DFT results

At the DFT (r2SCAN) level, a Ga atom (bonded to 4 O; 3.80 Å from the defect) at interstitial H (charge -1; as a hydroxyl; nearest metals Zn at 2.6 Å, In at 2.6 Å, In at 2.7 Å, Ga at 3.0 Å and In at 3.4 Å) in amorphous InGaZnO4 (cooled at 270 K/ps) (remark: not checked against measurements; a learned potential made the glass; metals trap two of the electrons, and in HSE06 such forms are almost never as stable as charge +1; without the cell's charged background, about 0.2 eV higher per unit of positive charge; with the core hole its sign may differ) shows an initial-state Ga 1s binding-energy shift (relative to its element's mean in the defect-free film) of -0.01 eV and an initial-state Ga 1s binding-energy shift (relative to the same atom without the defect) of 0.04 eV.
According to ωB97M-V//ωB97X-D3(BJ), the gas-phase dissociation SiMe2(iBu)⁻ → SiMe(iBu) + CH3⁻ (remark: not checked against measurements) has a dissociation energy at 0 K of 3.53 eV.
According to RPBE//r2SCAN+rVV10, the reaction SiH2Cl2(g) → SiH2Cl* + Cl* (dissociative adsorption) at the two atoms of one dimer (bare Si and bare Si) on bromine-passivated (2×1) reconstruction of the silicon (001) surface, outside the reaction site (2.36 nm² slab cell) (remark: not checked against measurements) has an adsorption energy before reaction (negative if bound) of 0.17 eV and a reaction energy (from the separated reactants to the product) of -1.03 eV.
At the DD-RSH-CAM level, a Hf<sub>C</sub> center in 4H-carborundum (at the 2b Wyckoff position with 4 Si nearest neighbours, average distance 1.88 Å) shows a distance from the Hf atom to its nearest neighbour, Si (charge 0) of 2.33 Å, a displacement of the Hf atom from the lattice site (charge 0) of 1.07 Å, a distance from the Hf atom to its nearest neighbour, C (charge -1) of 2.32 Å and a displacement of the Hf atom from the lattice site (charge -1) of 1.34 Å.
According to PBEsol on r2SCAN+rVV10 geometries, Ruddlesden-Popper Sr3Ti2O7 with 1 Pb for Sr in 2 formula units (stress-free, space group P1, the ideal Ruddlesden-Popper cell's axes a ≤ b) (remark: not checked against measurements) has a mean Born effective charge of Sr along a of 2.48 e, a mean Born effective charge of Sr along b of 2.49 e, a mean Born effective charge of Sr along c of 2.66 e, a mean Born effective charge of Pb along a of 3.34 e, a mean Born effective charge of Pb along b of 3.24 e and a mean Born effective charge of Pb along c of 3.98 e.
At the DD-r2SCAN level, a Zn<sub>Si</sub> center in β-trisilicon tetranitride (spin state with total moment 2 μB for defect charge 0 and 1 μB for defect charge -1) (remark: from an extrapolated curve; such barriers missed their lab check, and real ones can be far lower) shows a classical capture barrier from the configuration-coordinate curves (hole capture at charge -1) of 0.10 eV and a Marcus capture barrier (hole capture at charge -1) of 0.05 eV.
At the hybrid DFT (HSE06) level, wurtzite AlN with 4.17% Be and 4.17% Si on the cation sublattice (zero pressure, one Al<sub>44</sub>Be<sub>2</sub>Si<sub>2</sub>N<sub>48</sub> SQS, single-domain state) (remark: the same calculation in r2SCAN+rVV10 missed its lab check) shows a piezoelectric constant d33 of 5.0 pm/V, a piezoelectric constant d31 of -2.0 pm/V, a piezoelectric constant d15 of -2.3 pm/V and a piezoelectric constant d33,f of a clamped film (along c) of 3.89 pm/V.
According to RPBE//rev-vdW-DF2, H<sub>2</sub> on Cl-precovered Ru(0001) (6.9 Cl/nm²) (simulation cell of 1.02 nm² in the surface plane) (remark: the same calculation in rev-vdW-DF2 missed its lab check on clean surfaces) has an adsorption energy (negative if bound) of 0.02 eV.
At the ωB97M-V//ωB97X-D3(BJ) level, the exchange reaction TaBr<sub>5</sub>(g) + SiH<sub>2</sub>Cl<sub>2</sub>(g) → TaHBr<sub>4</sub>(g) + SiHBrCl<sub>2</sub>(g) shows a Eckart tunneling factor at the highest transition state (100 °C) of 1, a Eckart tunneling factor at the highest transition state (200 °C) of 1, a Eckart tunneling factor at the highest transition state (300 °C) of 1 and a Eckart tunneling factor at the highest transition state (400 °C) of 1.
According to B2GP-PLYP-D3(BJ)//ωB97X-D3(BJ), dissociative electron attachment to gas-phase TiCl(OH)<sub>3</sub> producing TiCl(OH)<sub>2</sub>⁻ and OH (remark: not checked against measurements; a ground state's spin is unsure) has a thermochemical threshold energy at 0 K of 3.91 eV.
According to transition-state theory on rev-vdW-DF2//r2SCAN+rVV10, the reaction SiH3CH3(g) → SiH2CH3* + H* (dissociative adsorption) at the two atoms of one dimer (bare Ge and bare Ge) on clean Ge(001)-2×1, strained by −3.0% in its plane (2.41 nm² cell) (remark: r2SCAN+rVV10 missed its lab check on barriers) has a log10 of the rate of crossing the barrier in s⁻¹ (from the gas at 1 Torr, per free site, 300 °C) of -1.6, a log10 of the rate of crossing the barrier in s⁻¹ (from the gas at 1 Torr, per free site, 400 °C) of -1.0, a log10 of the rate of crossing the barrier in s⁻¹ (from the gas at 1 Torr, per free site, 500 °C) of -0.5, a log10 of the rate constant of crossing the barrier in s⁻¹ (from the adsorbed state, 300 °C) of 6.0, a log10 of the rate constant of crossing the barrier in s⁻¹ (from the adsorbed state, 400 °C) of 7.0 and a log10 of the rate constant of crossing the barrier in s⁻¹ (from the adsorbed state, 500 °C) of 7.7.
At the PBEsol ΔSCF on r2SCAN+rVV10 geometries level, a Cl atom (bonded to Al; one of 3 alike) of intact adsorbed AlCl3 on am-SiO<sub>2</sub> with a surface concentration of 4.1 Si-CH<sub>3</sub> moieties per nm² (surface coverage 0.69 nm⁻²) (remark: its lab check passed, but had no case like this; one small patch, and a learned potential made the glass) shows a core-level Cl 2p3/2 binding energy (from the vacuum level of the adsorbate-free surface, calibrated to one measured line) of 203.83 eV.
According to PBE0-D3(BJ)//ωB97X-D3(BJ), the gas-phase dissociative electron attachment e⁻ + Ru(dmpd)2 → Ru(dmpd)⁻ + dmpd (dmpd: 2,4-dimethylpentadienyl) (remark: not checked against measurements) has a thermochemical threshold energy at 0 K of 4.02 eV.
At the hybrid DFT (HSE06) level, F-for-C substitution in a monoclinic HfO<sub>2</sub>(001) stack with Ti<sub>3</sub>AlC(001) electrodes on both sides (2.1 Å deep in the electrode from interface 1, site with 6 Ti nearest neighbours, areal density 7.5×10¹³ cm⁻²) (remark: one site in one model; run without spin) shows a Bader charge of the F atom of -0.94 e.
According to PBE0-D3(BJ), gaseous GaMe(OMe)2 has a Ga-C distance (centre to ligand) of 1.933 Å, a shortest Ga-O distance (centre to ligand) of 1.768 Å, a longest Ga-O distance (centre to ligand) of 1.781 Å, an intrinsic atomic orbital charge on the central Ga of 1.14 e and a Bader charge on the central Ga of 1.65 e.
According to DFT (LDA), a 4-layer stack of H-MoTe2 in AbA BcB CbC BcB stacking (stacking notation starts at the bottom, capitals mark anions) (remark: not checked against measurements) has a valence band maximum relative to the vacuum above of -4.982 eV and a conduction band minimum relative to the vacuum above of -4.238 eV.